| compound | symmetry | case | method | remark | result |
|---|---|---|---|---|---|
| CaV3O8 | C2/m | - | r²SCAN+U | - | mean atomic volume 13.3 Å3/atom |
| ordered scheelite-type Bi₃FeMo₂O₁₂ | - | - | r²SCAN+U | - | mean free path at which the normalized cumulative κ_ph reaches 0.5 at room temperature in r²SCAN+U BTE calculations 18.6 nm; r2SCAN+U BTE 4ph share of heat-carrying phonon scattering at room temperature 7.4 % |
| ScBC | Cmcm | (111) surface | r2SCAN | - | electron work function 3.61 eV |
| hexagonal Li2O2 | P63/mmc | - | Boltzmann equation in r²SCAN | - | fractional contribution of intermode tunnelling to κ_ph at room temperature from the phonon Boltzmann equation in r2SCAN 8.07 %; κ_L anisotropy (max/min) at room temperature from the r²SCAN phonon BTE 1.28; worst-direction phonon thermal conductivity k_ph at room temperature (Boltzmann transport, r2SCAN) 5.70 W/m·K; average relative linewidth ⟨Γ/ω⟩ at room temperature from the r2SCAN phonon Boltzmann equation 3.98 %; average lattice thermal conductivity at room temperature from the Boltzmann transport equation with r2SCAN 6.75 W/m·K |
| rhombohedral InSbF₆ | No. 148 | - | a fit to the RPA's screening (on r²SCAN's bands) | - | inverse screening length 1.31 Å⁻¹ |
| tetragonal CdSnBi₂ | No. 122 | - | r²SCAN+rVV10 | - | shear elastic modulus 14 GPa; Young modulus 36 GPa |
| rock-salt MgS | Fm-3m | - | DD-RSH-CAM | - | calculated DD-RSH-CAM minimum direct gap minus fundamental gap 1.02 eV |
| cubic ordered In₀.₇₅Al₀.₂₅P | No. 215 | temperature: 300, grain: 2 | HSE06 | - | HSE06 lattice thermal conductivity κ_lat in the c direction at room temperature from the phonon Boltzmann equation 40.85 W/m·K |
| cubic Y₄Ge₃(310) surface | No. 220 | - | r2SCAN | - | E_surf 1.34 J/m2 |
| tetragonal Sc₄Pt₃Al₁₆(102) surface | No. 123 | - | r2SCAN | - | E_surf 1.41 J/m2 |
| monoclinic La₄SnTe₃ | No. 13 | - | r2SCAN | - | bulk modulus K 54 GPa |
| InGeTe3 | R-3 | wavelength: 980, thickness: 1500, diameter: 20, bias: 2, gap: HSE06, bands: hse06 | AMSET (on HSE06's bands) | - | electron drift mobility in the photodiode 304.5 cm² V⁻¹ s⁻¹; mobility μ_p of holes in the photodiode material 203.1 cm² V⁻¹ s⁻¹ |
| monoclinic Sc₂GeO₅(001) surface | No. 15 | - | r²SCAN+rVV10 | perhaps lowered by a distortion | E_surf 1.28 J/m2 |
| Mo2Si | Fddd | - | isotropic Eliashberg theory in r²SCAN | - | isotropic Migdal–Eliashberg critical temperature 0.5 K |
| triclinic AgNiF₆ | No. 2 | - | r2SCAN | - | largest site-resolved magnetic moment 0.55 μ_B; magnetisation μ_0M 0.12 T; ferromagnetic stabilization energy relative to the lowest competing magnetic order 3 meV per magnetic atom |
| trigonal GdTiTaO₆ | No. 149 | - | r2SCAN | the magnetic order is undecided | total magnetic moment per atom 0.78 μB per atom |
| Mn2Al | I4/mmm | (110) surface | r2SCAN | - | E_surf 1.60 J/m2 |
| TlCuTiS3 | Cmc21 | - | r²SCAN+rVV10 | - | E_form -1.00 eV atom⁻¹ |
| tetragonal TaSbO₄ | No. 141 | - | r²SCAN+rVV10 | - | total magnetic moment per atom 0.00 μB per atom |
| tetragonal Cu₂MgSnTe₄ | No. 121 | - | phonons at Γ and the response to a field (r²SCAN) | - | zero-frequency dielectric constant ε(0) given to AMSET 13.8; effective polar optical phonon energy 24 meV |
| Cd3ZnO4 | Pmn21 | - | Boltzmann equation in r²SCAN | - | fractional contribution of intermode tunnelling to κ_ph at room temperature from the phonon Boltzmann equation in r2SCAN 3.41 %; κ_L anisotropy (max/min) at room temperature from the r²SCAN phonon BTE 1.44; worst-direction phonon thermal conductivity k_ph at room temperature (Boltzmann transport, r2SCAN) 5.62 W/m·K; average relative linewidth ⟨Γ/ω⟩ at room temperature from the r2SCAN phonon Boltzmann equation 1.29 %; average lattice thermal conductivity at room temperature from the Boltzmann transport equation with r2SCAN 6.72 W/m·K; mean phonon thermal conductivity κ_ph at room temperature and 50 nm grain size calculated with the r2SCAN functional 4 W/m·K |
| Ta4CoAs | I422 | - | r2SCAN | - | intrinsic resistivity at 300 K 88.7 μΩ·cm |
| rhombohedral Bi₃Te₂Se₂ | No. 166 | - | r²SCAN+rVV10 | - | E_form -0.28 eV atom⁻¹ |
| rhombohedral Ba₃Ag₂ | No. 148 | - | r²SCAN+rVV10 | - | intraband plasma frequency for a-axis polarisation 1.73 eV; ω_p (E ∥ b) 1.73 eV; ω_p (E ∥ c) 1.76 eV; maximum plasma frequency over all directions 1.76 eV |
| monoclinic La₄Cu₃MoO₁₂ | No. 11 | - | r²SCAN+U | - | shear elastic modulus 45 GPa; Young modulus 120 GPa |
| hexagonal UIr₃B₂ | No. 191 | - | r2SCAN | - | E_form -0.61 eV atom⁻¹ |
| tetragonal MgAl₂Te₄ | No. 82 | - | r2SCAN | - | total magnetic moment per atom 0.00 μB per atom |
| monoclinic SrCoF₅ | No. 14 | - | r2SCAN | - | largest site-resolved magnetic moment 3.05 μ_B; magnetisation μ_0M 0.00 T; ferromagnetic stabilization energy relative to the lowest competing magnetic order -37 meV per magnetic atom |
| ZnBeTe2 | I-42d | temperature: 900, bands: hse06, carriers: electrons, doping: 19 | AMSET without the carriers' screening of phonons (r²SCAN's bands fitted to HSE06's, with spin-orbit coupling) | - | electron mobility at 900 K (AMSET) 29 cm² V⁻¹ s⁻¹; second-best-axis μ_n at 900 K computed with AMSET 37 cm² V⁻¹ s⁻¹; POP share of the total electron scattering rate at 900 K (pure crystal) 87 %; polar optical phonon scattering rate of electrons in the pure crystal at 900 K 112.4 per ps; μ_e (n = 10¹⁹ cm⁻³, 900 K, AMSET) 23 cm² V⁻¹ s⁻¹; σ (AMSET, n_e = 10¹⁹ cm⁻³, T = 900 K) 37 S/cm |
| Ti2TaAlC2 | P63/mmc | - | Ziman's formula (on r²SCAN's electron-phonon coupling, with PBEsol's spin-orbit correction) | - | temperature coefficient of the phonon-limited resistivity at room temperature (r2SCAN, with any spin-orbit correction) 0.445 % per K |
| hexagonal Hf₅Bi₄ | No. 193 | - | r²SCAN+rVV10 | - | bulk modulus K 105 GPa |
| P2Te2O9 | Cc | - | r2SCAN | - | shear elastic modulus 42 GPa; Young modulus 101 GPa |